Calculated properties

At the r²SCAN+U level, Ni2NaO4 (Imma) (remark: without scattering by spins) shows a lattice thermal conductivity along the a axis at 300 K from the Boltzmann transport equation with r2SCAN+U of 10.34 W m⁻¹ K⁻¹, a b-axis lattice thermal conductivity κ_l at T = 300 K from Boltzmann transport theory at the r²SCAN+U level of 5.93 W m⁻¹ K⁻¹, a c-axis lattice thermal conductivity at 300 K from the Boltzmann transport equation with r2SCAN+U of 6.65 W m⁻¹ K⁻¹, a lattice thermal conductivity along the most conductive direction at 300 K (BTE, r2SCAN+U) of 10.34 W m⁻¹ K⁻¹ and an average κ_L at 300 K without isotope scattering (r2SCAN+U, phonon BTE) of 7.69 W m⁻¹ K⁻¹.

According to r²SCAN+U, La4Ni3O8 (I4/mmm) (remark: without scattering by spins) has a lattice thermal conductivity along the a axis at 300 K from the Boltzmann transport equation with r2SCAN+U of 6.09 W m⁻¹ K⁻¹, a b-axis lattice thermal conductivity κ_l at T = 300 K from Boltzmann transport theory at the r²SCAN+U level of 6.09 W m⁻¹ K⁻¹, a c-axis lattice thermal conductivity at 300 K from the Boltzmann transport equation with r2SCAN+U of 3.25 W m⁻¹ K⁻¹, a lattice thermal conductivity along the most conductive direction at 300 K (BTE, r2SCAN+U) of 6.09 W m⁻¹ K⁻¹ and an average κ_L at 300 K without isotope scattering (r2SCAN+U, phonon BTE) of 5.16 W m⁻¹ K⁻¹.

At the r²SCAN+U level, CoAlB2O6 (P2/c) shows a lattice thermal conductivity along the a axis at 300 K from the Boltzmann transport equation with r2SCAN+U of 41.25 W m⁻¹ K⁻¹, a b-axis lattice thermal conductivity κ_l at T = 300 K from Boltzmann transport theory at the r²SCAN+U level of 43.55 W m⁻¹ K⁻¹, a c-axis lattice thermal conductivity at 300 K from the Boltzmann transport equation with r2SCAN+U of 45.27 W m⁻¹ K⁻¹, a lattice thermal conductivity along the most conductive direction at 300 K (BTE, r2SCAN+U) of 47.25 W m⁻¹ K⁻¹, a phonon mean free path at 50% cumulative lattice thermal conductivity at 300 K (BTE, r2SCAN+U) of 76.0 nm and an average κ_L at 300 K without isotope scattering (r2SCAN+U, phonon BTE) of 44.13 W m⁻¹ K⁻¹.

At the r²SCAN+U level, La7Mo7O30 (P-1) (remark: without scattering by spins) shows a lattice thermal conductivity along the a axis at 300 K from the Boltzmann transport equation with r2SCAN+U of 2.13 W m⁻¹ K⁻¹, a b-axis lattice thermal conductivity κ_l at T = 300 K from Boltzmann transport theory at the r²SCAN+U level of 1.85 W m⁻¹ K⁻¹, a c-axis lattice thermal conductivity at 300 K from the Boltzmann transport equation with r2SCAN+U of 1.79 W m⁻¹ K⁻¹, a lattice thermal conductivity along the most conductive direction at 300 K (BTE, r2SCAN+U) of 2.13 W m⁻¹ K⁻¹ and an average κ_L at 300 K without isotope scattering (r2SCAN+U, phonon BTE) of 1.88 W m⁻¹ K⁻¹.

At the r²SCAN+U level, LuCuO3 (Pnma) shows a lattice thermal conductivity along the a axis at 300 K from the Boltzmann transport equation with r2SCAN+U of 5.01 W m⁻¹ K⁻¹, a b-axis lattice thermal conductivity κ_l at T = 300 K from Boltzmann transport theory at the r²SCAN+U level of 10.16 W m⁻¹ K⁻¹, a c-axis lattice thermal conductivity at 300 K from the Boltzmann transport equation with r2SCAN+U of 6.19 W m⁻¹ K⁻¹, a lattice thermal conductivity along the most conductive direction at 300 K (BTE, r2SCAN+U) of 10.16 W m⁻¹ K⁻¹, a phonon mean free path at 50% cumulative lattice thermal conductivity at 300 K (BTE, r2SCAN+U) of 31.4 nm and an average κ_L at 300 K without isotope scattering (r2SCAN+U, phonon BTE) of 7.17 W m⁻¹ K⁻¹.

According to r²SCAN+U, MgFeTi4O10 (Amm2) (remark: without scattering by spins) has a lattice thermal conductivity along the a axis at 300 K from the Boltzmann transport equation with r2SCAN+U of 6.80 W m⁻¹ K⁻¹, a b-axis lattice thermal conductivity κ_l at T = 300 K from Boltzmann transport theory at the r²SCAN+U level of 8.20 W m⁻¹ K⁻¹, a c-axis lattice thermal conductivity at 300 K from the Boltzmann transport equation with r2SCAN+U of 7.81 W m⁻¹ K⁻¹, a lattice thermal conductivity along the most conductive direction at 300 K (BTE, r2SCAN+U) of 8.20 W m⁻¹ K⁻¹ and an average κ_L at 300 K without isotope scattering (r2SCAN+U, phonon BTE) of 7.62 W m⁻¹ K⁻¹.

According to r²SCAN+U, WRh2O6 (Pbcn) has a lattice thermal conductivity along the a axis at 300 K from the Boltzmann transport equation with r2SCAN+U of 23.69 W m⁻¹ K⁻¹, a b-axis lattice thermal conductivity κ_l at T = 300 K from Boltzmann transport theory at the r²SCAN+U level of 14.83 W m⁻¹ K⁻¹, a c-axis lattice thermal conductivity at 300 K from the Boltzmann transport equation with r2SCAN+U of 19.87 W m⁻¹ K⁻¹, a lattice thermal conductivity along the most conductive direction at 300 K (BTE, r2SCAN+U) of 23.69 W m⁻¹ K⁻¹, a phonon mean free path at 50% cumulative lattice thermal conductivity at 300 K (BTE, r2SCAN+U) of 123.6 nm and an average κ_L at 300 K without isotope scattering (r2SCAN+U, phonon BTE) of 19.68 W m⁻¹ K⁻¹.

At the r²SCAN+U level, CoFe3P4O16 (Pm) (remark: without scattering by spins) shows a lattice thermal conductivity along the a axis at 300 K from the Boltzmann transport equation with r2SCAN+U of 6.88 W m⁻¹ K⁻¹, a b-axis lattice thermal conductivity κ_l at T = 300 K from Boltzmann transport theory at the r²SCAN+U level of 6.77 W m⁻¹ K⁻¹, a c-axis lattice thermal conductivity at 300 K from the Boltzmann transport equation with r2SCAN+U of 6.86 W m⁻¹ K⁻¹, a lattice thermal conductivity along the most conductive direction at 300 K (BTE, r2SCAN+U) of 6.92 W m⁻¹ K⁻¹ and an average κ_L at 300 K without isotope scattering (r2SCAN+U, phonon BTE) of 6.84 W m⁻¹ K⁻¹.

According to r²SCAN+U, Ca2ZnFeSi4O12 (C2) (remark: without scattering by spins) has a lattice thermal conductivity along the a axis at 300 K from the Boltzmann transport equation with r2SCAN+U of 3.67 W m⁻¹ K⁻¹, a b-axis lattice thermal conductivity κ_l at T = 300 K from Boltzmann transport theory at the r²SCAN+U level of 3.05 W m⁻¹ K⁻¹, a c-axis lattice thermal conductivity at 300 K from the Boltzmann transport equation with r2SCAN+U of 6.57 W m⁻¹ K⁻¹, a lattice thermal conductivity along the most conductive direction at 300 K (BTE, r2SCAN+U) of 6.68 W m⁻¹ K⁻¹ and an average κ_L at 300 K without isotope scattering (r2SCAN+U, phonon BTE) of 4.49 W m⁻¹ K⁻¹.

According to r²SCAN+U, Ni4VO8PF2 (Cc) (remark: without scattering by spins) has a lattice thermal conductivity along the a axis at 300 K from the Boltzmann transport equation with r2SCAN+U of 4.31 W m⁻¹ K⁻¹, a b-axis lattice thermal conductivity κ_l at T = 300 K from Boltzmann transport theory at the r²SCAN+U level of 4.60 W m⁻¹ K⁻¹, a c-axis lattice thermal conductivity at 300 K from the Boltzmann transport equation with r2SCAN+U of 4.34 W m⁻¹ K⁻¹, a lattice thermal conductivity along the most conductive direction at 300 K (BTE, r2SCAN+U) of 4.99 W m⁻¹ K⁻¹ and an average κ_L at 300 K without isotope scattering (r2SCAN+U, phonon BTE) of 4.57 W m⁻¹ K⁻¹.

According to r²SCAN+U, Rh2O3(II)-type iron(III) oxide (remark: without scattering by spins) has a lattice thermal conductivity along the a axis at 300 K from the Boltzmann transport equation with r2SCAN+U of 8.40 W m⁻¹ K⁻¹, a b-axis lattice thermal conductivity κ_l at T = 300 K from Boltzmann transport theory at the r²SCAN+U level of 9.36 W m⁻¹ K⁻¹, a c-axis lattice thermal conductivity at 300 K from the Boltzmann transport equation with r2SCAN+U of 8.43 W m⁻¹ K⁻¹, a lattice thermal conductivity along the most conductive direction at 300 K (BTE, r2SCAN+U) of 9.36 W m⁻¹ K⁻¹ and an average κ_L at 300 K without isotope scattering (r2SCAN+U, phonon BTE) of 8.76 W m⁻¹ K⁻¹. Measurements on Fe2O3 (haematite, R-3c) find a thermal conductivity of 12.1 W/(m K) (single crystal, along c, 298 K). Measurements on Fe2O3 (hematite, R-3c) find a thermal conductivity of 14.7 W/(m K) (in the basal plane, 298 K).

At the r²SCAN+U level, MgMnF4 (P21/c) (remark: without scattering by spins) shows a lattice thermal conductivity along the a axis at 300 K from the Boltzmann transport equation with r2SCAN+U of 6.16 W m⁻¹ K⁻¹, a b-axis lattice thermal conductivity κ_l at T = 300 K from Boltzmann transport theory at the r²SCAN+U level of 5.82 W m⁻¹ K⁻¹, a c-axis lattice thermal conductivity at 300 K from the Boltzmann transport equation with r2SCAN+U of 6.98 W m⁻¹ K⁻¹, a lattice thermal conductivity along the most conductive direction at 300 K (BTE, r2SCAN+U) of 7.91 W m⁻¹ K⁻¹ and an average κ_L at 300 K without isotope scattering (r2SCAN+U, phonon BTE) of 6.55 W m⁻¹ K⁻¹.

According to r²SCAN+U, InCrB2O6 (R-3) (remark: without scattering by spins) has a lattice thermal conductivity along the a axis at 300 K from the Boltzmann transport equation with r2SCAN+U of 22.36 W m⁻¹ K⁻¹, a b-axis lattice thermal conductivity κ_l at T = 300 K from Boltzmann transport theory at the r²SCAN+U level of 22.36 W m⁻¹ K⁻¹, a c-axis lattice thermal conductivity at 300 K from the Boltzmann transport equation with r2SCAN+U of 18.71 W m⁻¹ K⁻¹, a lattice thermal conductivity along the most conductive direction at 300 K (BTE, r2SCAN+U) of 22.36 W m⁻¹ K⁻¹ and an average κ_L at 300 K without isotope scattering (r2SCAN+U, phonon BTE) of 21.34 W m⁻¹ K⁻¹.

At the r²SCAN+U level, MoBO3 (P6_3/m) (remark: without scattering by spins) shows a lattice thermal conductivity along the a axis at 300 K from the Boltzmann transport equation with r2SCAN+U of 23.45 W m⁻¹ K⁻¹, a b-axis lattice thermal conductivity κ_l at T = 300 K from Boltzmann transport theory at the r²SCAN+U level of 23.45 W m⁻¹ K⁻¹, a c-axis lattice thermal conductivity at 300 K from the Boltzmann transport equation with r2SCAN+U of 36.18 W m⁻¹ K⁻¹, a lattice thermal conductivity along the most conductive direction at 300 K (BTE, r2SCAN+U) of 36.18 W m⁻¹ K⁻¹ and an average κ_L at 300 K without isotope scattering (r2SCAN+U, phonon BTE) of 29.78 W m⁻¹ K⁻¹.

According to r²SCAN+U, Ni5O8 (C2/m) (remark: without scattering by spins) has a lattice thermal conductivity along the a axis at 300 K from the Boltzmann transport equation with r2SCAN+U of 21.41 W m⁻¹ K⁻¹, a b-axis lattice thermal conductivity κ_l at T = 300 K from Boltzmann transport theory at the r²SCAN+U level of 46.10 W m⁻¹ K⁻¹, a c-axis lattice thermal conductivity at 300 K from the Boltzmann transport equation with r2SCAN+U of 44.59 W m⁻¹ K⁻¹, a lattice thermal conductivity along the most conductive direction at 300 K (BTE, r2SCAN+U) of 46.10 W m⁻¹ K⁻¹ and an average κ_L at 300 K without isotope scattering (r2SCAN+U, phonon BTE) of 39.03 W m⁻¹ K⁻¹.

According to r²SCAN+U, Co3Mn7O11 (P1) (remark: without scattering by spins) has a lattice thermal conductivity along the a axis at 300 K from the Boltzmann transport equation with r2SCAN+U of 3.59 W m⁻¹ K⁻¹, a b-axis lattice thermal conductivity κ_l at T = 300 K from Boltzmann transport theory at the r²SCAN+U level of 3.84 W m⁻¹ K⁻¹, a c-axis lattice thermal conductivity at 300 K from the Boltzmann transport equation with r2SCAN+U of 3.51 W m⁻¹ K⁻¹, a lattice thermal conductivity along the most conductive direction at 300 K (BTE, r2SCAN+U) of 4.21 W m⁻¹ K⁻¹ and an average κ_L at 300 K without isotope scattering (r2SCAN+U, phonon BTE) of 3.68 W m⁻¹ K⁻¹.

At the r²SCAN+U level, MoLaO4 (C2/c) (remark: without scattering by spins) shows a lattice thermal conductivity along the a axis at 300 K from the Boltzmann transport equation with r2SCAN+U of 3.12 W m⁻¹ K⁻¹, a b-axis lattice thermal conductivity κ_l at T = 300 K from Boltzmann transport theory at the r²SCAN+U level of 2.58 W m⁻¹ K⁻¹, a c-axis lattice thermal conductivity at 300 K from the Boltzmann transport equation with r2SCAN+U of 3.38 W m⁻¹ K⁻¹, a lattice thermal conductivity along the most conductive direction at 300 K (BTE, r2SCAN+U) of 3.48 W m⁻¹ K⁻¹ and an average κ_L at 300 K without isotope scattering (r2SCAN+U, phonon BTE) of 3.07 W m⁻¹ K⁻¹.

According to r²SCAN+U, Mg2FeGaAl2O8 (C2221) (remark: without scattering by spins) has a lattice thermal conductivity along the a axis at 300 K from the Boltzmann transport equation with r2SCAN+U of 31.67 W m⁻¹ K⁻¹, a b-axis lattice thermal conductivity κ_l at T = 300 K from Boltzmann transport theory at the r²SCAN+U level of 31.76 W m⁻¹ K⁻¹, a c-axis lattice thermal conductivity at 300 K from the Boltzmann transport equation with r2SCAN+U of 33.14 W m⁻¹ K⁻¹, a lattice thermal conductivity along the most conductive direction at 300 K (BTE, r2SCAN+U) of 33.14 W m⁻¹ K⁻¹ and an average κ_L at 300 K without isotope scattering (r2SCAN+U, phonon BTE) of 32.63 W m⁻¹ K⁻¹.

At the r²SCAN+U level, NiMgO2 (P4_2/mmc) (remark: without scattering by spins) shows a lattice thermal conductivity along the a axis at 300 K from the Boltzmann transport equation with r2SCAN+U of 39.55 W m⁻¹ K⁻¹, a b-axis lattice thermal conductivity κ_l at T = 300 K from Boltzmann transport theory at the r²SCAN+U level of 39.55 W m⁻¹ K⁻¹, a c-axis lattice thermal conductivity at 300 K from the Boltzmann transport equation with r2SCAN+U of 40.57 W m⁻¹ K⁻¹, a lattice thermal conductivity along the most conductive direction at 300 K (BTE, r2SCAN+U) of 40.57 W m⁻¹ K⁻¹ and an average κ_L at 300 K without isotope scattering (r2SCAN+U, phonon BTE) of 40.95 W m⁻¹ K⁻¹.

At the r²SCAN+U level, V3TiO8 (P1) (remark: without scattering by spins) shows a lattice thermal conductivity along the a axis at 300 K from the Boltzmann transport equation with r2SCAN+U of 8.15 W m⁻¹ K⁻¹, a b-axis lattice thermal conductivity κ_l at T = 300 K from Boltzmann transport theory at the r²SCAN+U level of 6.74 W m⁻¹ K⁻¹, a c-axis lattice thermal conductivity at 300 K from the Boltzmann transport equation with r2SCAN+U of 6.26 W m⁻¹ K⁻¹, a lattice thermal conductivity along the most conductive direction at 300 K (BTE, r2SCAN+U) of 8.21 W m⁻¹ K⁻¹ and an average κ_L at 300 K without isotope scattering (r2SCAN+U, phonon BTE) of 7.07 W m⁻¹ K⁻¹.

At the r²SCAN+U level, NiMg30SrO32 (P4/mmm) (remark: without scattering by spins) shows a lattice thermal conductivity along the a axis at 300 K from the Boltzmann transport equation with r2SCAN+U of 16.07 W m⁻¹ K⁻¹, a b-axis lattice thermal conductivity κ_l at T = 300 K from Boltzmann transport theory at the r²SCAN+U level of 16.07 W m⁻¹ K⁻¹, a c-axis lattice thermal conductivity at 300 K from the Boltzmann transport equation with r2SCAN+U of 16.23 W m⁻¹ K⁻¹, a lattice thermal conductivity along the most conductive direction at 300 K (BTE, r2SCAN+U) of 16.23 W m⁻¹ K⁻¹ and an average κ_L at 300 K without isotope scattering (r2SCAN+U, phonon BTE) of 16.52 W m⁻¹ K⁻¹.

At the r²SCAN+U level, V3NiO8 (P1) (remark: without scattering by spins) shows a lattice thermal conductivity along the a axis at 300 K from the Boltzmann transport equation with r2SCAN+U of 5.41 W m⁻¹ K⁻¹, a b-axis lattice thermal conductivity κ_l at T = 300 K from Boltzmann transport theory at the r²SCAN+U level of 4.41 W m⁻¹ K⁻¹, a c-axis lattice thermal conductivity at 300 K from the Boltzmann transport equation with r2SCAN+U of 4.43 W m⁻¹ K⁻¹, a lattice thermal conductivity along the most conductive direction at 300 K (BTE, r2SCAN+U) of 5.49 W m⁻¹ K⁻¹ and an average κ_L at 300 K without isotope scattering (r2SCAN+U, phonon BTE) of 4.81 W m⁻¹ K⁻¹.

At the r²SCAN+U level, barium cuprate (Cmcm) (remark: without scattering by spins) shows a lattice thermal conductivity along the a axis at 300 K from the Boltzmann transport equation with r2SCAN+U of 4.12 W m⁻¹ K⁻¹, a b-axis lattice thermal conductivity κ_l at T = 300 K from Boltzmann transport theory at the r²SCAN+U level of 4.81 W m⁻¹ K⁻¹, a c-axis lattice thermal conductivity at 300 K from the Boltzmann transport equation with r2SCAN+U of 7.93 W m⁻¹ K⁻¹, a lattice thermal conductivity along the most conductive direction at 300 K (BTE, r2SCAN+U) of 7.93 W m⁻¹ K⁻¹ and an average κ_L at 300 K without isotope scattering (r2SCAN+U, phonon BTE) of 5.64 W m⁻¹ K⁻¹.

According to r²SCAN+U, WMo2O6 (P42/mnm) (remark: without scattering by spins) has a lattice thermal conductivity along the a axis at 300 K from the Boltzmann transport equation with r2SCAN+U of 26.79 W m⁻¹ K⁻¹, a b-axis lattice thermal conductivity κ_l at T = 300 K from Boltzmann transport theory at the r²SCAN+U level of 26.79 W m⁻¹ K⁻¹, a c-axis lattice thermal conductivity at 300 K from the Boltzmann transport equation with r2SCAN+U of 24.01 W m⁻¹ K⁻¹, a lattice thermal conductivity along the most conductive direction at 300 K (BTE, r2SCAN+U) of 26.79 W m⁻¹ K⁻¹ and an average κ_L at 300 K without isotope scattering (r2SCAN+U, phonon BTE) of 26.63 W m⁻¹ K⁻¹.

At the r²SCAN+U level, NiCu2O3 (Pmmn) (remark: without scattering by spins) shows a lattice thermal conductivity along the a axis at 300 K from the Boltzmann transport equation with r2SCAN+U of 25.43 W m⁻¹ K⁻¹, a b-axis lattice thermal conductivity κ_l at T = 300 K from Boltzmann transport theory at the r²SCAN+U level of 20.07 W m⁻¹ K⁻¹, a c-axis lattice thermal conductivity at 300 K from the Boltzmann transport equation with r2SCAN+U of 15.59 W m⁻¹ K⁻¹, a lattice thermal conductivity along the most conductive direction at 300 K (BTE, r2SCAN+U) of 25.43 W m⁻¹ K⁻¹ and an average κ_L at 300 K without isotope scattering (r2SCAN+U, phonon BTE) of 20.74 W m⁻¹ K⁻¹.

According to r²SCAN+U, Ca2Cu3O5 (Cmmm) (remark: without scattering by spins) has a lattice thermal conductivity along the a axis at 300 K from the Boltzmann transport equation with r2SCAN+U of 7.86 W m⁻¹ K⁻¹, a b-axis lattice thermal conductivity κ_l at T = 300 K from Boltzmann transport theory at the r²SCAN+U level of 5.84 W m⁻¹ K⁻¹, a c-axis lattice thermal conductivity at 300 K from the Boltzmann transport equation with r2SCAN+U of 5.26 W m⁻¹ K⁻¹, a lattice thermal conductivity along the most conductive direction at 300 K (BTE, r2SCAN+U) of 7.86 W m⁻¹ K⁻¹ and an average κ_L at 300 K without isotope scattering (r2SCAN+U, phonon BTE) of 6.36 W m⁻¹ K⁻¹.

At the r²SCAN+U level, VMgSiO4 (Imma) (remark: without scattering by spins) shows a lattice thermal conductivity along the a axis at 300 K from the Boltzmann transport equation with r2SCAN+U of 22.89 W m⁻¹ K⁻¹, a b-axis lattice thermal conductivity κ_l at T = 300 K from Boltzmann transport theory at the r²SCAN+U level of 19.06 W m⁻¹ K⁻¹, a c-axis lattice thermal conductivity at 300 K from the Boltzmann transport equation with r2SCAN+U of 16.53 W m⁻¹ K⁻¹, a lattice thermal conductivity along the most conductive direction at 300 K (BTE, r2SCAN+U) of 22.89 W m⁻¹ K⁻¹ and an average κ_L at 300 K without isotope scattering (r2SCAN+U, phonon BTE) of 19.70 W m⁻¹ K⁻¹.

At the r²SCAN+U level, SnMnGeO6 (Pna2_1) (remark: without scattering by spins) shows a lattice thermal conductivity along the a axis at 300 K from the Boltzmann transport equation with r2SCAN+U of 16.94 W m⁻¹ K⁻¹, a b-axis lattice thermal conductivity κ_l at T = 300 K from Boltzmann transport theory at the r²SCAN+U level of 15.21 W m⁻¹ K⁻¹, a c-axis lattice thermal conductivity at 300 K from the Boltzmann transport equation with r2SCAN+U of 15.46 W m⁻¹ K⁻¹, a lattice thermal conductivity along the most conductive direction at 300 K (BTE, r2SCAN+U) of 16.94 W m⁻¹ K⁻¹ and an average κ_L at 300 K without isotope scattering (r2SCAN+U, phonon BTE) of 16.29 W m⁻¹ K⁻¹.

According to r²SCAN+U, NaAg3Bi2Ni4V6O24 (I212121) (remark: without scattering by spins) has a lattice thermal conductivity along the a axis at 300 K from the Boltzmann transport equation with r2SCAN+U of 1.10 W m⁻¹ K⁻¹, a b-axis lattice thermal conductivity κ_l at T = 300 K from Boltzmann transport theory at the r²SCAN+U level of 1.10 W m⁻¹ K⁻¹, a c-axis lattice thermal conductivity at 300 K from the Boltzmann transport equation with r2SCAN+U of 1.04 W m⁻¹ K⁻¹, a lattice thermal conductivity along the most conductive direction at 300 K (BTE, r2SCAN+U) of 1.10 W m⁻¹ K⁻¹ and an average κ_L at 300 K without isotope scattering (r2SCAN+U, phonon BTE) of 1.08 W m⁻¹ K⁻¹.

According to r²SCAN+U, cuprous aluminate (P6_3/mmc) has a lattice thermal conductivity along the a axis at 300 K from the Boltzmann transport equation with r2SCAN+U of 52.37 W m⁻¹ K⁻¹, a b-axis lattice thermal conductivity κ_l at T = 300 K from Boltzmann transport theory at the r²SCAN+U level of 52.37 W m⁻¹ K⁻¹, a c-axis lattice thermal conductivity at 300 K from the Boltzmann transport equation with r2SCAN+U of 78.26 W m⁻¹ K⁻¹, a lattice thermal conductivity along the most conductive direction at 300 K (BTE, r2SCAN+U) of 78.26 W m⁻¹ K⁻¹, a phonon mean free path at 50% cumulative lattice thermal conductivity at 300 K (BTE, r2SCAN+U) of 81.0 nm and an average κ_L at 300 K without isotope scattering (r2SCAN+U, phonon BTE) of 62.10 W m⁻¹ K⁻¹. Experimentally, CuAlO2 (delafossite, R-3m) has a thermal conductivity of 3.5 W/(m K) (298 K, bulk material) and a thermal conductivity of 3.5 W/(m K) (298 K).

At the r²SCAN+U level, Mo2BiLu3O12 (P2) shows a lattice thermal conductivity along the a axis at 300 K from the Boltzmann transport equation with r2SCAN+U of 1.71 W m⁻¹ K⁻¹, a b-axis lattice thermal conductivity κ_l at T = 300 K from Boltzmann transport theory at the r²SCAN+U level of 1.82 W m⁻¹ K⁻¹, a c-axis lattice thermal conductivity at 300 K from the Boltzmann transport equation with r2SCAN+U of 1.68 W m⁻¹ K⁻¹, a lattice thermal conductivity along the most conductive direction at 300 K (BTE, r2SCAN+U) of 1.83 W m⁻¹ K⁻¹, a phonon mean free path at 50% cumulative lattice thermal conductivity at 300 K (BTE, r2SCAN+U) of 23.4 nm and an average κ_L at 300 K without isotope scattering (r2SCAN+U, phonon BTE) of 1.71 W m⁻¹ K⁻¹.

According to r²SCAN+U+rVV10, vanadium tetrafluoride (Pmna) (remark: without scattering by spins) has a lattice thermal conductivity along the a axis at 300 K from the Boltzmann transport equation with r2SCAN+U of 6.85 W m⁻¹ K⁻¹, a b-axis lattice thermal conductivity κ_l at T = 300 K from Boltzmann transport theory at the r²SCAN+U level of 1.31 W m⁻¹ K⁻¹, a c-axis lattice thermal conductivity at 300 K from the Boltzmann transport equation with r2SCAN+U of 4.69 W m⁻¹ K⁻¹, an average κ_L at 300 K without isotope scattering (r2SCAN+U, phonon BTE) of 4.28 W m⁻¹ K⁻¹ and a lattice thermal conductivity along the most conductive direction at 300 K (dispersion-corrected r2SCAN+U) of 6.8 W m⁻¹ K⁻¹.